Simulation summary

| crystal | case | functional | remark | result |
|---|---|---|---|---|
| gas-phase reaction TeCl(OSiMe3) → TeCl + OSiMe3 | - | a collision-limit estimate on CCSD(T)//PBE0-D3(BJ) | not checked against measurements; spin-orbit coupling is treated only roughly | log10 of an upper bound on the high-pressure rate constant in s⁻¹ at 200 °C -12.9; log10 of an upper bound on the high-pressure rate constant in s⁻¹ at 300 °C -7.5; log10 of an upper bound on the high-pressure rate constant in s⁻¹ at 400 °C -3.6 |
| gas-phase reaction Ru(C4H6)(CO)3 → Ru(C4H6)(CO)2 + CO | C4H6: butadiene | a collision-limit estimate on ωB97M(2)//PBE0-D3(BJ) | not checked against measurements | log10 of an upper bound on the high-pressure rate constant in s⁻¹ at 200 °C -0.8; log10 of an upper bound on the high-pressure rate constant in s⁻¹ at 300 °C 2.5; log10 of an upper bound on the high-pressure rate constant in s⁻¹ at 400 °C 4.9 |
| gas-phase reaction ZnCl(Me-amd) → ZnCl + Me-amd | Me-amd: N,N'-dimethylacetamidinato | a collision-limit estimate on ωB97M-V//PBE0-D3(BJ) | not checked against measurements; unsure, as CCSD(T) disagrees | log10 of an upper bound on the high-pressure rate constant in s⁻¹ at 200 °C -21.0; log10 of an upper bound on the high-pressure rate constant in s⁻¹ at 300 °C -14.1; log10 of an upper bound on the high-pressure rate constant in s⁻¹ at 400 °C -9.2 |
| gas-phase reaction GeMe3(OH) → GeMe3 + OH | - | a collision-limit estimate on PBE0-D3(BJ) | not checked against measurements | log10 of an upper bound on the high-pressure rate constant in s⁻¹ at 200 °C -29.8; log10 of an upper bound on the high-pressure rate constant in s⁻¹ at 300 °C -21.6; log10 of an upper bound on the high-pressure rate constant in s⁻¹ at 400 °C -15.8 |
| gas-phase reaction CuCp(PEt3) → CuCp + PEt3 | - | a collision-limit estimate on PBE0-D3(BJ) | not checked against measurements | log10 of an upper bound on the high-pressure rate constant in s⁻¹ at 200 °C -7.9; log10 of an upper bound on the high-pressure rate constant in s⁻¹ at 300 °C -3.3; log10 of an upper bound on the high-pressure rate constant in s⁻¹ at 400 °C -0.1 |
| the gas-phase reaction GaI3 → GaI2 + I | - | a collision-limit estimate on CCSD(T)//PBE0-D3(BJ) | not checked against measurements | log10 of an upper bound on the high-pressure rate constant in s⁻¹ at 200 °C -12.8; log10 of an upper bound on the high-pressure rate constant in s⁻¹ at 300 °C -7.5; log10 of an upper bound on the high-pressure rate constant in s⁻¹ at 400 °C -3.8 |
| the gas-phase reaction WCl(NH2)5 → WCl(NH2)4 + NH2 | - | a collision-limit estimate on ωB97M(2)//PBE0-D3(BJ) | not checked against measurements | log10 of an upper bound on the high-pressure rate constant in s⁻¹ at 200 °C -3.3; log10 of an upper bound on the high-pressure rate constant in s⁻¹ at 300 °C 0.7; log10 of an upper bound on the high-pressure rate constant in s⁻¹ at 400 °C 3.4 |
| gas-phase reaction SbEt3 → SbEt2 + Et | - | a collision-limit estimate on CCSD(T)//PBE0-D3(BJ) | not checked against measurements | log10 of an upper bound on the high-pressure rate constant in s⁻¹ at 200 °C -5.9; log10 of an upper bound on the high-pressure rate constant in s⁻¹ at 300 °C -1.4; log10 of an upper bound on the high-pressure rate constant in s⁻¹ at 400 °C 1.8 |
| gas-phase reaction [Mg(NEtMe)2]2 → 2 Mg(NEtMe)2 | - | a collision-limit estimate on ωB97M-V//PBE0-D3(BJ) | not checked against measurements | log10 of an upper bound on the high-pressure rate constant in s⁻¹ at 200 °C -7.4; log10 of an upper bound on the high-pressure rate constant in s⁻¹ at 300 °C -2.5; log10 of an upper bound on the high-pressure rate constant in s⁻¹ at 400 °C 0.9 |
| gas-phase reaction SnH3(nPr) → SnH3 + nPr | - | a collision-limit estimate on ωB97M(2)//PBE0-D3(BJ) | not checked against measurements | log10 of an upper bound on the high-pressure rate constant in s⁻¹ at 200 °C -11.8; log10 of an upper bound on the high-pressure rate constant in s⁻¹ at 300 °C -6.4; log10 of an upper bound on the high-pressure rate constant in s⁻¹ at 400 °C -2.7 |
| the gas-phase reaction [GaI3]2 → 2 GaI3 | - | a collision-limit estimate on ωB97M(2)//PBE0-D3(BJ) | not checked against measurements | log10 of an upper bound on the high-pressure rate constant in s⁻¹ at 200 °C 10.6; log10 of an upper bound on the high-pressure rate constant in s⁻¹ at 300 °C 12.1 |
| gas-phase reaction GaBr3(OMe2) → GaBr3 + Me2O | - | a collision-limit estimate on PBE0-D3(BJ) | not checked against measurements | log10 of an upper bound on the high-pressure rate constant in s⁻¹ at 200 °C 8.3; log10 of an upper bound on the high-pressure rate constant in s⁻¹ at 300 °C 10.0; log10 of an upper bound on the high-pressure rate constant in s⁻¹ at 400 °C 11.2 |
| gas-phase reaction SiH3(NiPr2) → SiH3 + NiPr2 | - | a collision-limit estimate on r2SCAN-D4//PBE0-D3(BJ) | not checked against measurements | log10 of an upper bound on the high-pressure rate constant in s⁻¹ at 200 °C -17.5; log10 of an upper bound on the high-pressure rate constant in s⁻¹ at 300 °C -11.1; log10 of an upper bound on the high-pressure rate constant in s⁻¹ at 400 °C -6.7 |
| gas-phase reaction SiMe2Cl2 → SiMeCl2 + Me | - | a collision-limit estimate on ωB97M-V//PBE0-D3(BJ) | not checked against measurements | log10 of an upper bound on the high-pressure rate constant in s⁻¹ at 200 °C -25.1; log10 of an upper bound on the high-pressure rate constant in s⁻¹ at 300 °C -17.4; log10 of an upper bound on the high-pressure rate constant in s⁻¹ at 400 °C -12.1 |
| gas-phase reaction Be(NH2)2 → Be(NH2) + NH2 | - | a collision-limit estimate on CCSD(T)//PBE0-D3(BJ) | not checked against measurements | log10 of an upper bound on the high-pressure rate constant in s⁻¹ at 200 °C -35.5; log10 of an upper bound on the high-pressure rate constant in s⁻¹ at 300 °C -26.2; log10 of an upper bound on the high-pressure rate constant in s⁻¹ at 400 °C -19.6 |
| gas-phase reaction MoO2(NEt2)2 → MoO2(NEt2) + NEt2 | - | a collision-limit estimate on r2SCAN-D4//PBE0-D3(BJ) | not checked against measurements | log10 of an upper bound on the high-pressure rate constant in s⁻¹ at 200 °C -14.0; log10 of an upper bound on the high-pressure rate constant in s⁻¹ at 300 °C -7.9; log10 of an upper bound on the high-pressure rate constant in s⁻¹ at 400 °C -3.6 |
| the gas-phase reaction Rh(Me-amd)(cod) → Rh(Me-amd) + cod | Me-amd: N,N'-dimethylacetamidinato, cod: 1,5-cyclooctadiene | a collision-limit estimate on r2SCAN-D4//PBE0-D3(BJ) | not checked against measurements; a ground state's spin is unsure; the program warned about an electronic state | log10 of an upper bound on the high-pressure rate constant in s⁻¹ at 200 °C -23.4; log10 of an upper bound on the high-pressure rate constant in s⁻¹ at 300 °C -15.6; log10 of an upper bound on the high-pressure rate constant in s⁻¹ at 400 °C -10.2 |
| gas-phase reaction La(nPr)3 → La(nPr)2 + nPr | - | a collision-limit estimate on ωB97M-V//PBE0-D3(BJ) | not checked against measurements | log10 of an upper bound on the high-pressure rate constant in s⁻¹ at 200 °C -10.3; log10 of an upper bound on the high-pressure rate constant in s⁻¹ at 300 °C -4.8; log10 of an upper bound on the high-pressure rate constant in s⁻¹ at 400 °C -0.9 |
| gas-phase reaction CuI2 → CuI + I | - | a collision-limit estimate on ωB97M-V//PBE0-D3(BJ) | not checked against measurements; spin-orbit coupling is treated only roughly | log10 of an upper bound on the high-pressure rate constant in s⁻¹ at 200 °C 0.8; log10 of an upper bound on the high-pressure rate constant in s⁻¹ at 300 °C 3.5; log10 of an upper bound on the high-pressure rate constant in s⁻¹ at 400 °C 5.4 |
| gas-phase reaction InBr3(PH3) → InBr3 + PH3 | - | a collision-limit estimate on CCSD(T)//PBE0-D3(BJ) | not checked against measurements | log10 of an upper bound on the high-pressure rate constant in s⁻¹ at 200 °C 10.3; log10 of an upper bound on the high-pressure rate constant in s⁻¹ at 300 °C 11.4; log10 of an upper bound on the high-pressure rate constant in s⁻¹ at 400 °C 12.2 |
| gas-phase reaction [GaH2(NMe2)]2 → 2 GaH2(NMe2) | - | a collision-limit estimate on r2SCAN-D4//PBE0-D3(BJ) | not checked against measurements | log10 of an upper bound on the high-pressure rate constant in s⁻¹ at 200 °C -1.0; log10 of an upper bound on the high-pressure rate constant in s⁻¹ at 300 °C 2.5; log10 of an upper bound on the high-pressure rate constant in s⁻¹ at 400 °C 5.0 |
| gas-phase reaction CHCl3 → CHCl2 + Cl | - | a collision-limit estimate on PBE0-D3(BJ) | not checked against measurements | log10 of an upper bound on the high-pressure rate constant in s⁻¹ at 200 °C -15.7; log10 of an upper bound on the high-pressure rate constant in s⁻¹ at 300 °C -9.9; log10 of an upper bound on the high-pressure rate constant in s⁻¹ at 400 °C -5.8 |
| gas-phase reaction Hf(NMe2)2 → Hf(NMe2) + NMe2 | - | a collision-limit estimate on ωB97M(2)//PBE0-D3(BJ) | not checked against measurements | log10 of an upper bound on the high-pressure rate constant in s⁻¹ at 200 °C -24.8; log10 of an upper bound on the high-pressure rate constant in s⁻¹ at 300 °C -17.1; log10 of an upper bound on the high-pressure rate constant in s⁻¹ at 400 °C -11.6 |
| gas-phase reaction WO(OH)4 → WO(OH)3 + OH | - | a collision-limit estimate on ωB97M-V//PBE0-D3(BJ) | not checked against measurements | log10 of an upper bound on the high-pressure rate constant in s⁻¹ at 200 °C -24.0; log10 of an upper bound on the high-pressure rate constant in s⁻¹ at 300 °C -16.6; log10 of an upper bound on the high-pressure rate constant in s⁻¹ at 400 °C -11.4 |